[HSE06] cesium strontium bromide (Cmcm, orthorhombic): theoretical Eg^dir = 5.78 eV
[r²SCAN+rVV10] Cs2Zn2BeSe4 (C222, orthorhombic): theoretical Eg^dir = 2.76 eV
[HSE06] Ca3La2O6 (C2/m, monoclinic): theoretical Eg^dir = 5.26 eV
[HSE06] MnFeScO4 (Imma, orthorhombic): theoretical Eg^dir = 2.43 eV, density = 4.54 g/cc
[HSE06] NdO(OH) (P21/m, monoclinic) (remark: 4f levels left out): theoretical Eg^dir = 5.61 eV
[r²SCANh] TlBO3 (C2/c, monoclinic): theoretical Eg^dir = 2.47 eV, theoretical Eg (with SOC) = 2.42 eV, density = 8.12 g/cc, decomposition energy (negative if stable) = 77 meV/atom
[HSE06] Li4BaTe3 (R-3m, rhombohedral): theoretical Eg^dir = 3.22 eV
[HSE06] RbBaYF6 (P-6): theoretical Eg^dir = 8.86 eV, density = 4.98 g/cc, decomposition energy (negative if stable) = 46 meV/atom